vdW-DF2 run on RuO4 adsorbed on TiN(111), with a full layer of O in the places of the next N, and H on one O in three, coverage 1.08 per nm², intact (remark: partly dissociated, with a bond stretched by over 18%; an idealized termination; a bond of the surface opens) finished: shortest bond from adsorbate O to surface Ti = 1.80 Å
r2SCAN+rVV10 run on H2O2 on an unpassivated rutile TiO2(110) surface, adsorbed as the whole molecule, 0.87 per square nanometre finished: shortest bond from adsorbate O to surface Ti = 2.20 Å, shortest hydrogen bond (O-H···O, from the adsorbate's H to the acceptor) = 1.71 Å, largest change in O-H bond length on adsorption = 0.041 Å, largest change in O-O bond length on adsorption = 0.002 Å
RPBE run on MeOH adsorbed on bare C54-TiSi2(001), coverage 0.64 per nm², intact (remark: the thin slab distorts; the surface is metastable, as it has a lower form) finished: shortest bond from adsorbate O to surface Ti = 2.25 Å